Simulation summary

According to HSE06 on r2SCAN geometries, an O atom (bonded to 2 Ga and 2 Zn; 3.72 Å from the defect) at interstitial H (charge -1; as a hydroxyl; nearest metals Ga at 2.4 Å, Ga at 2.5 Å, Zn at 2.5 Å, Zn at 3.2 Å and In at 3.4 Å) in amorphous InGaZnO4 with a low mass density of 4.75 g cm⁻³ (remark: such values missed their lab check; a learned potential made the glass; metals trap two of the electrons, and in HSE06 such forms are almost never as stable as charge +1; includes a lasting rearrangement of the glass; the sign means little, as η is near 1) has a NQCC C_Q for ¹⁷O of -2.27 MHz.